optB88-vdW predicts that a nanosheet of ZrSnS<sub>2</sub>Se<sub>2</sub> (uniaxial ε = +2% along the shortest lattice translation) (remark: doubtful: the cells may differ in a second way, such as a distortion that only some of them made, so their differences needn't come from the stated change) has a uniaxial stress, positive in tension of 1.021 N/m. LDA gives a sheet of NbWTe4 (+3% uniaxial strain along a shortest lattice vector, other dimensions held) a uniaxial stress, positive in tension of 2.225 N/m.